Calculated properties

| crystal | system | method | remark | result |
|---|---|---|---|---|
| bare Cu(111) | reaction [C4H9S]* + Hf(NEtMe)4 → NEtMe* + [C4H9S]Hf(NEtMe)3* (Hf(NEtMe)4 = tetrakis(ethylmethylamido)hafnium) at a full inhibitor layer of butanethiol (bound by BuSH → C4H9S* + ½ H2; 6.1 per nm²), 1.48 nm² cell, gas at 10 Pa | transition-state theory on rev-vdW-DF2//r2SCAN+rVV10 | not checked against measurements; a higher saddle may lie on the way; a surface atom is drawn up, over an unknown barrier; an inhibitor lifts off the surface, over an unknown barrier; from a constrained structure, not a true saddle; with estimated vibrations | log10 of the rate constant of the reaction from the adsorbed state in s⁻¹ (250 °C) -7.9 |
| amorphous Al2O3 with 7.2 OH per nm² | reaction HfCp2Cl2 → Hf(C5H5)2Cl* + Cl* (HfCp2Cl2 = dichlorobis(cyclopentadienyl)hafnium), 1.11 nm² cell, gas at 10 Pa | transition-state theory on HSE06-D3(BJ)//r2SCAN+rVV10 | r2SCAN+rVV10 missed its lab check on sticking probabilities; one patch of a glass that a learned potential made; the slab has a lower form | log10 of the rate constant of the reaction from the adsorbed state in s⁻¹ (250 °C) 10.7 |
| amorphous SiO2 with 4.1 OH per nm² | reaction [C6H4N3]* + MoCl5 → Cl* + [C6H4N3]MoCl4 at a full inhibitor layer of benzotriazole (bound by benzotriazole + OH* → C6H4N3* + H2O; 2.1 per nm²), 1.45 nm² cell, gas at 10 Pa | transition-state theory on rev-vdW-DF2//r2SCAN+rVV10 | not checked against measurements; from a constrained structure, not a true saddle; one patch of a glass that a learned potential made; the slab has a lower form; with estimated vibrations | log10 of the rate constant of the reaction from the adsorbed state in s⁻¹ (400 °C) -1.9 |
| a-Si3N4 with 4.3 NH2/nm² and 4.3 NH/nm² | reaction N-H* + AlHMe2 → N-AlHMe* + CH4 (AlHMe2 = hydridodimethylaluminium), 1.16 nm² cell, gas at 10 Pa | transition-state theory on HSE06-D3(BJ)//r2SCAN+rVV10 | r2SCAN+rVV10 missed its lab check on sticking probabilities; a higher saddle may lie on the way; its edge-sharing tetrahedra may be unusually reactive; one patch of a glass that a learned potential made; the slab has a lower form; with estimated vibrations | log10 of the rate constant of the reaction from the adsorbed state in s⁻¹ (250 °C) 1.9 |
| clean Ru(0001) | reaction SiMe2Cl2 → SiC2H6* + Cl* + Cl* (SiMe2Cl2 = dichlorodimethylsilane), 1.01 nm² cell, gas at 10 Pa | transition-state theory on optB88-vdW//r2SCAN+rVV10 | r2SCAN+rVV10 missed its lab check on sticking probabilities; with estimated vibrations | log10 of the rate constant of the reaction from the adsorbed state in s⁻¹ (250 °C) 7.4 |
| a-HfO2 (6.7 OH/nm²) | reaction O-[C3H7Cl2Si]* + Hf(NMe2)4 → O-Hf(NMe2)3* + [C3H7Cl2Si]NMe2* (Hf(NMe2)4 = tetrakis(dimethylamido)hafnium) at a full inhibitor layer of trichloro(propyl)silane (bound by Si(nPr)Cl3 + H* → SiC3H7Cl2* + HCl; 2.5 per nm²), less one molecule per cell,, 1.19 nm² cell, gas at 10 Pa | transition-state theory on optB88-vdW//r2SCAN+rVV10 | not checked against measurements; a higher saddle may lie on the way; an unconfirmed saddle; one patch of a glass that a learned potential made; with estimated vibrations | log10 of the rate constant of the reaction from the adsorbed state in s⁻¹ (250 °C) 3.3 |
| clean Mo(110) | reaction Hf(NMe2)4 → Hf(NMe2)3* + NMe2* (Hf(NMe2)4 = tetrakis(dimethylamido)hafnium), 1.12 nm² cell, gas at 10 Pa | transition-state theory on rev-vdW-DF2//r2SCAN+rVV10 | this method missed its lab check on sticking probabilities; a higher saddle may lie on the way; with estimated vibrations | log10 of the rate constant of the reaction from the adsorbed state in s⁻¹ (250 °C) 8.2 |
| clean W(110) | reaction HBpin → C6H12BO2* + H* (by C-H scission; HBpin = pinacolborane), 1.13 nm² cell, gas at 10 Pa | transition-state theory on optB88-vdW//r2SCAN+rVV10 | r2SCAN+rVV10 missed its lab check on sticking probabilities; with estimated vibrations | log10 of the rate constant of the reaction from the adsorbed state in s⁻¹ (250 °C) 7.6 |
| Si(100)-(2×1) with H-Si-Si-H surface dimers (one H per dimer atom) | reaction TiI4 → TiI3* + I* (opening one of the surface's Si-Si bonds), 1.18 nm² cell, gas at 10 Pa | transition-state theory on HSE06-D3(BJ)//r2SCAN+rVV10 | r2SCAN+rVV10 missed its lab check on sticking probabilities; with estimated vibrations | log10 of the rate constant of the reaction from the adsorbed state in s⁻¹ (250 °C) 0.3 |
| TiN(100) (clean surface) | reaction toluidine → C7H8N* + H* (by N-H scission, with the H going to the surface's N; toluidine = p-toluidine), 1.16 nm² cell, gas at 10 Pa | transition-state theory on optB88-vdW//r2SCAN+rVV10 | r2SCAN+rVV10 missed its lab check on sticking probabilities; with estimated vibrations | log10 of the rate constant of the reaction from the adsorbed state in s⁻¹ (250 °C) 5.4 |